Relaxed structures from a DFT study of Ti(CH3)Cl3 adsorbed on Al-terminated Al3Ti(110) precovered with 17.1 H per nm²

They can include metastable forms and reference structures, such as a clean host or a free molecule. Learned potentials proposed many of the starting structures, and made any amorphous part.

A slab (Al66CCl3H27Ti19), relaxed in rev-vdW-DF2 with the first 48 atoms held:
116
Lattice="10.842 0 0 -2.7105 12.9145 0 0 0 27.5" pbc="T T F"
Al 1.355 2.152 6
Al 4.066 2.152 6
Al 6.776 2.152 6
Al 9.487 2.152 6
Al -1.355 6.457 6
Al 1.355 6.457 6
Al 4.066 6.457 6
Al 6.776 6.457 6
Al -1.355 10.762 6
Al 1.355 10.762 6
Al 4.066 10.762 6
Al 6.776 10.762 6
Al 0 0 7.355
Ti 2.711 0 7.355
Al 5.421 0 7.355
Ti 8.132 0 7.355
Ti 0 4.305 7.355
Al 2.71 4.305 7.355
Ti 5.421 4.305 7.355
Al 8.132 4.305 7.355
Al 0 8.61 7.355
Ti 2.711 8.61 7.355
Al 5.421 8.61 7.355
Ti 8.131 8.61 7.355
Al 1.355 2.152 8.71
Al 4.066 2.152 8.71
Al 6.776 2.152 8.71
Al 9.487 2.152 8.71
Al -1.355 6.457 8.71
Al 1.355 6.457 8.71
Al 4.066 6.457 8.71
Al 6.776 6.457 8.71
Al -1.355 10.762 8.71
Al 1.355 10.762 8.71
Al 4.066 10.762 8.71
Al 6.776 10.762 8.71
Ti 0 0 10.066
Al 2.711 0 10.066
Ti 5.421 0 10.066
Al 8.132 0 10.066
Al 0 4.305 10.066
Ti 2.71 4.305 10.066
Al 5.421 4.305 10.066
Ti 8.132 4.305 10.066
Ti 0 8.61 10.066
Al 2.711 8.61 10.066
Ti 5.421 8.61 10.066
Al 8.131 8.61 10.066
Al 4.085 2.115 11.434
Al 6.773 2.145 11.447
Al 1.407 2.165 11.404
Al 9.498 2.152 11.383
Al 1.335 6.479 11.444
Al 4.053 6.472 11.438
Al 6.76 6.488 11.449
Al -1.354 10.745 11.406
Al 1.349 10.789 11.409
Al 4.058 10.792 11.449
Al 6.786 10.793 11.43
Al 9.456 6.414 11.483
Al 5.421 0.033 12.653
Al -0.006 0.228 12.72
Al 8.192 4.137 12.743
Al 2.692 4.439 12.656
Al -0.015 8.563 12.712
Al 5.367 8.6 12.669
Ti 0.054 4.271 12.838
Ti 2.71 8.649 12.819
Ti 8.128 8.627 12.809
Ti -0.037 12.882 12.804
Ti 5.41 4.29 12.914
Ti 5.433 12.913 12.887
H 3.884 3.624 13.679
H 6.919 4.942 13.812
H 6.673 8.963 13.908
H 1.368 9.307 13.932
H -1.456 12.265 13.857
H 1.48 3.836 13.962
Al 9.454 2.218 14.107
H 6.853 12.62 14.103
Al 3.973 1.772 14.25
Al -1.158 6.378 14.183
Al 1.52 6.584 14.163
Al 4.189 6.588 14.165
Al -1.377 10.486 14.243
Al 4.088 10.786 14.188
Al 6.812 10.78 14.216
Al 1.328 11.073 14.246
Al 6.746 1.939 14.323
Al 1.314 2.041 14.328
Al 7.035 6.727 14.277
H 5.728 3.368 14.411
H -0.185 4.92 14.514
H 4.953 5.054 14.493
H 2.797 8.009 14.516
H 8.321 8.144 14.546
H 4.682 12.497 14.521
H 3.139 0.096 14.569
H 2.811 5.88 15.13
H 2.806 2.572 15.232
H 8.353 5.963 15.242
H 0.192 7.049 15.216
H 5.255 1.383 15.298
H 5.7 7.057 15.289
H 5.497 10.323 15.282
H 2.691 11.267 15.327
H -0.021 10.442 15.354
H 8.134 11.064 15.353
Cl 0.851 1.051 16.458
Cl 7.352 2.819 16.542
Ti 9.612 2.155 16.889
H 5.975 12.669 17.244
Cl -0.48 3.995 17.891
C 9.015 0.503 17.991
H 9.841 0.087 18.585
H 8.169 0.755 18.649

A slab (Al66CCl3H27Ti19), relaxed in rev-vdW-DF2 with the first 48 atoms held:
116
Lattice="10.842 0 0 -2.7105 12.9145 0 0 0 27.5" pbc="T T F"
Al 1.355 2.152 6
Al 4.066 2.152 6
Al 6.776 2.152 6
Al 9.487 2.152 6
Al -1.355 6.457 6
Al 1.355 6.457 6
Al 4.066 6.457 6
Al 6.776 6.457 6
Al -1.355 10.762 6
Al 1.355 10.762 6
Al 4.066 10.762 6
Al 6.776 10.762 6
Al 0 0 7.355
Ti 2.711 0 7.355
Al 5.421 0 7.355
Ti 8.132 0 7.355
Ti 0 4.305 7.355
Al 2.71 4.305 7.355
Ti 5.421 4.305 7.355
Al 8.132 4.305 7.355
Al 0 8.61 7.355
Ti 2.711 8.61 7.355
Al 5.421 8.61 7.355
Ti 8.131 8.61 7.355
Al 1.355 2.152 8.71
Al 4.066 2.152 8.71
Al 6.776 2.152 8.71
Al 9.487 2.152 8.71
Al -1.355 6.457 8.71
Al 1.355 6.457 8.71
Al 4.066 6.457 8.71
Al 6.776 6.457 8.71
Al -1.355 10.762 8.71
Al 1.355 10.762 8.71
Al 4.066 10.762 8.71
Al 6.776 10.762 8.71
Ti 0 0 10.066
Al 2.711 0 10.066
Ti 5.421 0 10.066
Al 8.132 0 10.066
Al 0 4.305 10.066
Ti 2.71 4.305 10.066
Al 5.421 4.305 10.066
Ti 8.132 4.305 10.066
Ti 0 8.61 10.066
Al 2.711 8.61 10.066
Ti 5.421 8.61 10.066
Al 8.131 8.61 10.066
Al 1.316 2.135 11.409
Al 4.038 2.16 11.408
Al 9.425 2.18 11.406
Al 6.761 6.443 11.411
Al 4.052 6.468 11.412
Al 9.479 6.474 11.425
Al 4.059 10.754 11.421
Al 6.733 2.147 11.457
Al 1.35 6.438 11.45
Al -1.369 10.74 11.457
Al 1.344 10.766 11.454
Al 6.774 10.779 11.461
Al 5.374 0.095 12.698
Al 8.103 4.257 12.682
Al -0.034 8.605 12.691
Al 5.345 8.644 12.665
Al 10.804 0.164 12.8
Al 2.686 4.099 12.77
Ti -0.022 4.346 12.831
Ti 5.397 4.306 12.785
Ti 2.667 8.594 12.772
Ti 8.05 8.585 12.815
Ti 5.395 12.905 12.85
Ti 2.685 0.012 12.915
H 4.003 4.972 13.863
H 6.631 8.049 13.927
H -1.454 12.217 13.929
H 3.896 12.286 13.852
H 9.395 4.86 13.968
Al 9.445 2.193 14.082
Al 4.173 2.133 14.153
Al 1.229 2.264 14.184
Al 6.808 2.406 14.224
Al 6.623 6.22 14.216
Al 1.209 6.559 14.183
Al 3.885 6.746 14.245
Al 9.3 6.713 14.232
Al 1.182 10.618 14.194
Al 6.603 10.73 14.169
H 7.929 0.946 14.349
Al -1.597 10.404 14.289
Al 3.837 10.408 14.256
H 2.638 1.081 14.425
H 0.736 4.881 14.421
H 0.714 12.257 14.449
H 5.637 3.821 14.516
H 5.971 12.297 14.465
H 2.955 8.64 14.573
H 8.567 8.662 14.581
H 5.631 1.541 15.115
H 8.224 2.851 15.226
H 7.961 6.099 15.34
H 2.576 6.153 15.308
H 5.255 6.841 15.318
H -0.193 6.95 15.312
H -0.222 10.228 15.332
H 5.245 10.205 15.282
H 2.553 11.014 15.317
H 7.939 11.065 15.317
H 3.681 2.816 15.632
Cl 1.321 2.337 16.543
Ti 3.613 2.341 17.411
Cl 5.458 3.586 17.537
Cl 4.051 0.212 17.767
H 2.398 4.184 18.894
C 2.7 3.143 19.091
H 1.823 2.551 19.387
H 3.461 3.122 19.887

A slab (Al66CCl3H27Ti19), relaxed in rev-vdW-DF2 with the first 48 atoms held:
116
Lattice="10.842 0 0 -2.7105 12.9145 0 0 0 27.5" pbc="T T F"
Al 1.355 2.152 6
Al 4.066 2.152 6
Al 6.776 2.152 6
Al 9.487 2.152 6
Al -1.355 6.457 6
Al 1.355 6.457 6
Al 4.066 6.457 6
Al 6.776 6.457 6
Al -1.355 10.762 6
Al 1.355 10.762 6
Al 4.066 10.762 6
Al 6.776 10.762 6
Al 0 0 7.355
Ti 2.711 0 7.355
Al 5.421 0 7.355
Ti 8.132 0 7.355
Ti 0 4.305 7.355
Al 2.71 4.305 7.355
Ti 5.421 4.305 7.355
Al 8.132 4.305 7.355
Al 0 8.61 7.355
Ti 2.711 8.61 7.355
Al 5.421 8.61 7.355
Ti 8.131 8.61 7.355
Al 1.355 2.152 8.71
Al 4.066 2.152 8.71
Al 6.776 2.152 8.71
Al 9.487 2.152 8.71
Al -1.355 6.457 8.71
Al 1.355 6.457 8.71
Al 4.066 6.457 8.71
Al 6.776 6.457 8.71
Al -1.355 10.762 8.71
Al 1.355 10.762 8.71
Al 4.066 10.762 8.71
Al 6.776 10.762 8.71
Ti 0 0 10.066
Al 2.711 0 10.066
Ti 5.421 0 10.066
Al 8.132 0 10.066
Al 0 4.305 10.066
Ti 2.71 4.305 10.066
Al 5.421 4.305 10.066
Ti 8.132 4.305 10.066
Ti 0 8.61 10.066
Al 2.711 8.61 10.066
Ti 5.421 8.61 10.066
Al 8.131 8.61 10.066
Al 1.318 2.147 11.395
Al 6.739 2.148 11.405
Al 4.027 2.167 11.405
Al 9.433 2.181 11.394
Al 6.767 6.44 11.45
Al -1.358 6.47 11.409
Al 4.046 6.462 11.406
Al -1.382 10.76 11.419
Al 4.03 10.761 11.416
Al 1.36 6.41 11.453
Al 1.336 10.78 11.46
Al 6.752 10.766 11.456
Al 5.307 8.633 12.613
Al -0.093 8.668 12.636
Al 8.116 4.168 12.686
Al 5.38 0.239 12.771
Al 10.796 0.176 12.769
Al 2.703 4.11 12.758
Ti -0.017 4.338 12.829
Ti 2.617 8.595 12.815
Ti 8.042 8.596 12.831
Ti 5.443 4.319 12.904
Ti -0.066 12.898 12.869
Ti 5.386 12.902 12.882
H 9.352 4.833 13.911
H 3.993 4.986 13.924
H 1.178 8.139 13.929
H -1.499 12.182 13.864
H 3.95 12.212 13.875
H 6.599 8.393 14.013
Al 9.519 2.179 14.082
Al 4.01 2.125 14.151
Al 6.875 2.211 14.232
Al 1.286 2.324 14.201
Al 1.178 6.292 14.215
Al 6.655 6.477 14.192
Al 9.306 6.694 14.196
Al 3.852 6.76 14.226
Al 3.84 10.421 14.247
Al 1.196 10.733 14.175
Al 6.638 10.691 14.186
Al -1.576 10.397 14.286
H 2.399 0.926 14.398
H 8.064 0.852 14.433
H 5.417 3.316 14.43
H 0.546 4.647 14.545
H 6.126 4.881 14.495
H 0.592 12.312 14.461
H 6.066 12.276 14.452
H 8.603 8.617 14.578
H 3.118 8.656 14.583
H 8.376 2.833 15.174
H 2.526 6.136 15.333
H 8.009 6.144 15.316
H -0.186 6.903 15.277
H 5.238 6.977 15.263
H -0.15 10.206 15.286
H 5.267 10.188 15.258
H 2.565 11.085 15.296
H 7.982 11.043 15.351
Cl 6.222 1.606 16.444
Cl 1.56 2.485 16.556
Ti 3.859 1.866 16.89
H 4.355 4.327 17.298
Cl 0.85 12.747 17.767
C 4.208 3.53 18.058
H 5.118 3.441 18.669
H 3.348 3.789 18.693

A slab (Al66CCl3H27Ti19), relaxed in rev-vdW-DF2 with the first 48 atoms held:
116
Lattice="10.842 0 0 -2.7105 12.9145 0 0 0 27.5" pbc="T T F"
Al 1.355 2.152 6
Al 4.066 2.152 6
Al 6.776 2.152 6
Al 9.487 2.152 6
Al -1.355 6.457 6
Al 1.355 6.457 6
Al 4.066 6.457 6
Al 6.776 6.457 6
Al -1.355 10.762 6
Al 1.355 10.762 6
Al 4.066 10.762 6
Al 6.776 10.762 6
Al 0 0 7.355
Ti 2.71 0 7.355
Al 5.421 0 7.355
Ti 8.132 0 7.355
Ti 0 4.305 7.355
Al 2.71 4.305 7.355
Ti 5.421 4.305 7.355
Al 8.132 4.305 7.355
Al 0 8.61 7.355
Ti 2.71 8.61 7.355
Al 5.421 8.61 7.355
Ti 8.132 8.61 7.355
Al 1.355 2.152 8.71
Al 4.066 2.152 8.71
Al 6.776 2.152 8.71
Al 9.487 2.152 8.71
Al -1.355 6.457 8.71
Al 1.355 6.457 8.71
Al 4.066 6.457 8.71
Al 6.776 6.457 8.71
Al -1.355 10.762 8.71
Al 1.355 10.762 8.71
Al 4.066 10.762 8.71
Al 6.776 10.762 8.71
Ti 0 0 10.066
Al 2.71 0 10.066
Ti 5.421 0 10.066
Al 8.132 0 10.066
Al 0 4.305 10.066
Ti 2.71 4.305 10.066
Al 5.421 4.305 10.066
Ti 8.132 4.305 10.066
Ti 0 8.61 10.066
Al 2.71 8.61 10.066
Ti 5.421 8.61 10.066
Al 8.132 8.61 10.066
Al 1.319 2.141 11.437
Al 4.03 2.175 11.425
Al 9.43 2.186 11.437
Al 1.345 6.447 11.445
Al 6.767 6.437 11.413
Al 4.061 6.471 11.405
Al 9.479 6.468 11.423
Al -1.373 10.726 11.45
Al 1.34 10.753 11.446
Al 4.055 10.753 11.425
Al 6.728 2.151 11.468
Al 6.767 10.778 11.471
Al 5.338 0.078 12.703
Al 2.693 4.183 12.693
Al 8.118 4.252 12.695
Al -0.042 8.596 12.686
Al 5.345 8.646 12.669
Al 10.77 0.127 12.773
Ti 5.405 4.317 12.803
Ti 2.665 8.585 12.77
Ti 8.05 8.573 12.815
Ti 8.074 -0.001 12.887
Ti 0.003 4.354 12.85
Ti -0.061 12.89 12.884
H 3.947 4.891 13.874
H 6.629 8.053 13.928
H -1.501 12.178 13.87
H 3.866 12.254 13.853
H 9.429 4.878 13.992
Al 9.485 2.179 14.143
Al 4.057 2.083 14.164
Al 1.341 2.284 14.162
Al 6.74 2.415 14.248
Al 6.635 6.227 14.214
Al 1.241 6.6 14.206
Al 3.92 6.709 14.226
Al 9.32 6.708 14.239
Al 1.165 10.599 14.173
Al 6.583 10.755 14.178
Al -1.615 10.383 14.294
Al 3.825 10.394 14.254
H 2.473 0.853 14.445
H 7.788 0.947 14.381
H 0.881 4.889 14.384
H 0.659 12.225 14.413
H 5.919 12.311 14.508
H 5.739 3.962 14.562
H 2.929 8.683 14.57
H 8.549 8.661 14.586
H 5.444 1.678 15.229
H 2.827 2.822 15.185
H 8.214 2.856 15.223
H 7.966 6.094 15.346
H 2.611 6.176 15.326
H 5.269 6.86 15.324
H -0.176 6.957 15.331
H -0.233 10.21 15.329
H 5.23 10.185 15.278
H 2.514 11.016 15.287
H 7.926 11.062 15.323
Cl 4.436 12.73 17.301
H 2.427 9.764 17.384
Cl 0.741 12.897 17.391
C 2.493 10.148 18.415
Ti 2.586 12.199 18.387
H 3.401 9.758 18.904
H 1.602 9.843 18.987
Cl 2.666 12.781 20.501

A slab (Al66CCl3H27Ti19, net moment 0.8 μB), relaxed in rev-vdW-DF2 with the first 48 atoms held:
116
Lattice="10.842 0 0 -2.7105 12.9145 0 0 0 27.5" pbc="T T F"
Al 1.355 2.152 6
Al 4.066 2.152 6
Al 6.776 2.152 6
Al 9.487 2.152 6
Al -1.355 6.457 6
Al 1.355 6.457 6
Al 4.066 6.457 6
Al 6.776 6.457 6
Al -1.355 10.762 6
Al 1.355 10.762 6
Al 4.066 10.762 6
Al 6.776 10.762 6
Al 0 0 7.355
Ti 2.711 0 7.355
Al 5.421 0 7.355
Ti 8.132 0 7.355
Ti 0 4.305 7.355
Al 2.71 4.305 7.355
Ti 5.421 4.305 7.355
Al 8.132 4.305 7.355
Al 0 8.61 7.355
Ti 2.711 8.61 7.355
Al 5.421 8.61 7.355
Ti 8.131 8.61 7.355
Al 1.355 2.152 8.71
Al 4.066 2.152 8.71
Al 6.776 2.152 8.71
Al 9.487 2.152 8.71
Al -1.355 6.457 8.71
Al 1.355 6.457 8.71
Al 4.066 6.457 8.71
Al 6.776 6.457 8.71
Al -1.355 10.762 8.71
Al 1.355 10.762 8.71
Al 4.066 10.762 8.71
Al 6.776 10.762 8.71
Ti 0 0 10.066
Al 2.711 0 10.066
Ti 5.421 0 10.066
Al 8.132 0 10.066
Al 0 4.305 10.066
Ti 2.71 4.305 10.066
Al 5.421 4.305 10.066
Ti 8.132 4.305 10.066
Ti 0 8.61 10.066
Al 2.711 8.61 10.066
Ti 5.421 8.61 10.066
Al 8.131 8.61 10.066
Al 1.305 2.173 11.315
Al 6.786 6.428 11.339
Al -1.357 6.476 11.337
Al 1.349 6.461 11.329
Al 4.076 6.463 11.334
Al 6.74 2.117 11.376
Al 4.057 2.175 11.359
Al 9.438 2.171 11.419
Al 1.313 10.741 11.388
Al 6.807 10.742 11.402
Al -1.357 10.76 11.361
Al 3.99 10.764 11.41
Al 2.603 4.25 12.68
Al -0.038 8.712 12.678
Al 5.335 8.671 12.736
H 5.5 11.151 12.727
Ti 2.666 0.013 12.795
Al 8.044 4.084 12.815
Ti 8.112 0.028 12.883
Al 10.789 0.194 12.889
H 2.652 1.841 12.895
Ti -0.07 4.413 12.95
Ti 8.104 8.558 12.943
Al 2.697 12.902 12.896
Ti 5.33 4.36 12.964
Ti 2.668 8.55 13.037
H -0.048 6.218 13.109
H 2.668 6.721 13.126
H 5.348 6.173 13.174
H 7.986 6.74 13.166
H 6.541 8.014 13.919
H 3.821 4.826 13.995
H 9.271 5.007 13.955
H 1.159 7.941 14.001
H -1.374 12.328 14.038
Al 6.644 2.138 14.111
Al 1.225 2.333 14.099
Al -1.349 10.553 14.104
Al 1.221 10.916 14.077
Al 3.953 2.047 14.167
Al 4.062 10.898 14.242
Al 9.417 2.116 14.252
Al 6.814 10.979 14.278
Al 3.937 6.625 14.449
Al 9.329 6.766 14.431
H 3.1 0.426 14.53
Al 1.197 6.14 14.464
Al 6.623 6.075 14.495
H 2.467 9.736 14.485
H 5.507 9.893 14.635
H 0.407 4.515 14.724
H 5.794 4.5 14.74
H 3.289 8.204 14.725
H 8.551 8.352 14.72
H 2.549 2.59 15.225
H -0.036 10.42 15.296
H 2.561 6.038 15.517
H 7.971 6.122 15.545
H -0.173 6.799 15.51
H 5.3 6.757 15.52
Ti 8.107 0.216 15.694
C 9.597 1.93 16.369
Cl 6.405 1.817 16.462
H 9.472 3.013 16.548
Cl 3.804 11.354 16.491
Cl 7.179 11.644 16.518
H -0.2 1.656 16.577
H 9.004 1.481 17.2

A slab (Al66H24Ti18), relaxed in rev-vdW-DF2 with the first 48 atoms held:
108
Lattice="10.842 0 0 -2.7105 12.9145 0 0 0 27.5" pbc="T T F"
Al 1.355 2.152 6
Al 4.066 2.152 6
Al 6.776 2.152 6
Al 9.487 2.152 6
Al -1.355 6.457 6
Al 1.355 6.457 6
Al 4.066 6.457 6
Al 6.776 6.457 6
Al -1.355 10.762 6
Al 1.355 10.762 6
Al 4.066 10.762 6
Al 6.776 10.762 6
Al 0 0 7.355
Ti 2.711 0 7.355
Al 5.421 0 7.355
Ti 8.132 0 7.355
Ti 0 4.305 7.355
Al 2.71 4.305 7.355
Ti 5.421 4.305 7.355
Al 8.132 4.305 7.355
Al 0 8.61 7.355
Ti 2.711 8.61 7.355
Al 5.421 8.61 7.355
Ti 8.131 8.61 7.355
Al 1.355 2.152 8.71
Al 4.066 2.152 8.71
Al 6.776 2.152 8.71
Al 9.487 2.152 8.71
Al -1.355 6.457 8.71
Al 1.355 6.457 8.71
Al 4.066 6.457 8.71
Al 6.776 6.457 8.71
Al -1.355 10.762 8.71
Al 1.355 10.762 8.71
Al 4.066 10.762 8.71
Al 6.776 10.762 8.71
Ti 0 0 10.066
Al 2.711 0 10.066
Ti 5.421 0 10.066
Al 8.132 0 10.066
Al 0 4.305 10.066
Ti 2.71 4.305 10.066
Al 5.421 4.305 10.066
Ti 8.132 4.305 10.066
Ti 0 8.61 10.066
Al 2.711 8.61 10.066
Ti 5.421 8.61 10.066
Al 8.131 8.61 10.066
Al 1.321 2.132 11.374
Al 9.432 2.177 11.427
Al 1.354 6.441 11.448
Al 6.769 6.44 11.409
Al -1.357 6.47 11.429
Al 4.059 6.466 11.407
Al -1.37 10.737 11.448
Al 4.054 10.759 11.426
Al 4.037 2.175 11.46
Al 6.737 2.154 11.452
Al 1.344 10.774 11.457
Al 6.767 10.772 11.455
Al 5.357 0.144 12.731
Al 10.787 0.123 12.75
Al 2.696 4.124 12.745
Al 8.118 4.254 12.701
Al -0.037 8.609 12.683
Al 5.342 8.64 12.662
Ti 5.407 4.311 12.788
Ti 2.665 8.594 12.768
Ti 8.05 8.578 12.816
Ti 2.659 0.005 12.92
Ti 0.004 4.351 12.857
Ti 5.39 12.9 12.858
H 3.984 4.931 13.873
H 6.631 8.067 13.931
H -1.486 12.187 13.899
H 3.893 12.277 13.853
Al 1.264 2.216 14.012
H 9.42 4.872 13.993
Al 9.492 2.161 14.126
Al 6.832 2.364 14.206
Al 6.645 6.234 14.206
Al 1.252 6.638 14.211
Al 3.926 6.72 14.228
Al 9.314 6.721 14.248
Al 3.836 10.408 14.25
Al 1.178 10.627 14.188
Al 6.602 10.718 14.167
Al 4.17 2.186 14.343
Al -1.602 10.39 14.289
H 7.962 0.923 14.369
H 0.801 4.977 14.395
H 2.484 1.011 14.47
H 5.569 3.731 14.5
H 0.68 12.259 14.461
H 5.973 12.284 14.466
H 8.565 8.65 14.582
H 2.925 8.686 14.565
H 5.714 1.566 15.206
H 8.262 2.835 15.224
H 2.614 6.194 15.321
H 5.276 6.865 15.318
H -0.179 6.983 15.324
H -0.223 10.216 15.329
H 5.241 10.195 15.28
H 2.543 11.024 15.309
H 7.937 11.048 15.325
H 7.975 6.116 15.353
H 3.511 2.701 15.724
